Computed values

With r2SCAN+rVV10, we obtain for NaVO2 (space group #12) a calculated band gap of 0.0 eV.